According to hybrid DFT (HSE06), Rb4ZnCdGeSn [Cm] has a mean distance from the Ge site to its 2 nearest neighbours of 2.521 Å.